DFT (LDA) gives the (100) surface of BaRh2GaAs (I4mm) (8.4 Å film) a workfunction of 3.67 eV.

DFT (r2SCAN) predicts that the Ba3LaO4(100) surface (I4/mmm) (13.4 Å thin film) has a workfunction of 2.50 eV.

GAM gives the HfZrSn(010) surface (Pnma) (9.6 Å thin film) a workfunction of 4.00 eV.

DFT (LDA) predicts that the (100) surface of MnPt2Cu6 (C2/m) (5.3 Å film) (remark: not the ground state) has a workfunction of 4.52 eV.

DFT-PBEsol predicts that the Y2RhSn(010) surface (P21/m) (3.9 Å thin film) has a workfunction of 3.65 eV.

r²SCAN+SOC gives a neutral Hf vacancy in a sheet of Hf2TiTe6 (27-atom cell) a workfunction of 5.33 eV.

BEEF-vdW predicts that the (100) surface of CaMg2Zn9 (C2/m) (4.2 Å film) has a workfunction of 4.17 eV.

HISS predicts that the Ba2Pt6SiAs(11-20) surface (R-3m) (13.4 Å thin film) has a workfunction of 4.22 eV.

DFT-PBEsol gives a (110) film of Co2PtNi2 (film thickness ~7 Å, plane indexed on the ordered lattice, Mn replacing the outermost Pt atoms) a workfunction of 4.65 eV.

DFT (r2SCAN) predicts that the Sc2CuGe2(010) surface (C2/m) (4.0 Å thin film) has a workfunction of 3.84 eV.

vdW-DF2 predicts that the AgZnTe2(110) surface (I-42d) (6.6 Å thin film) has a workfunction of 5.75 eV.

DFT-PBEsol predicts that the NiCu5(10-10) surface (P-3m1) (8.7 Å thin film) has a workfunction of 4.71 eV.

hybrid DFT (HSE06) predicts that a (001) slab of westerveldite (iron arsenide) (5.9 Å thin film) (remark: not the ground state; doubtful) has a workfunction of 4.98 eV.

DFT-PBEsol gives the Nb4ZnSnC2(11-20) surface (P-6m2) (6.3 Å thin film) a workfunction of 3.73 eV.

r²SCAN+D3(BJ)-ATM predicts that the TiVAl2(100) surface (I4/mmm) (11.6 Å thin film) has a workfunction of 4.22 eV.

DFT-PBEsol gives the Nb2Te3(100) surface (C2/m) (6.2 Å thin film) a workfunction of 4.57 eV.

r²SCAN+rVV10 predicts that the FePt2(10-10) surface (P-62m) (6.4 Å thin film) has a workfunction of 5.17 eV.

HSE06+D3(BJ) predicts that a sheet of niobium disulfide (NbS2) (P-6m2) (3-layer-thick film) has a workfunction of 6.36 eV.

DFT-PBEsol predicts that the Sc2GeS(10-10) surface (R-3m) (5.4 Å thin film) has a workfunction of 3.93 eV.

SOGGA predicts that the Sc2Ni2Si(100) surface (Immm) (5.8 Å thin film) has a workfunction of 3.96 eV.

DFT-PBEsol predicts that a sheet of Pd5SnTe2 has a workfunction of 4.29 eV.

DFT (r2SCAN) predicts that a (001) film of Au3Ag4 (about 12 Å thick, with cadmium in place of the outermost silver) has a workfunction of 4.26 eV.

hybrid DFT (HSE06) predicts that a (10-10) film of Ni2InGa2 (film thickness ~11 Å, plane indexed on the ordered lattice, Zn replacing the outermost Ga atoms) has a workfunction of 4.46 eV.

optB88-vdW predicts that the Y2CuGa(110) surface (Fm-3m) (12.3 Å thin film) has a workfunction of 3.71 eV.

DFT (r2SCAN) gives the Mg3NiIn3Ge2(10-10) surface (P-62m) (6.3 Å thin film) a workfunction of 4.25 eV.

v2-sregTM predicts that the Ta3WC3(11-20) surface (R3m) (4.6 Å thin film) has a workfunction of 4.12 eV.

BEEF-vdW gives the (11-20) surface of SrPdSb (P63/mmc) (9.0 Å film) a workfunction of 4.18 eV.

BEEF-vdW gives the Ag5Cu4(101) surface (I4/mmm) (11.3 Å thin film) a workfunction of 4.43 eV.

DFT-PBEsol gives the Sc3GaO(110) surface (Cmcm) (9.5 Å thin film) a workfunction of 3.11 eV.

mTASK predicts that the SrMg2Ag4(100) surface (I4/mmm) (14.3 Å thin film) has a workfunction of 3.32 eV.

r²SCAN+D3(BJ) predicts that a sheet of Nb2IrS6 (C2/m) (1 layer thick) (remark: doubtful) has a workfunction of 5.07 eV.

hybrid DFT (HSE06) predicts that the CaZnGa3(100) surface (I-4m2) (6.2 Å thin film) has a workfunction of 3.97 eV.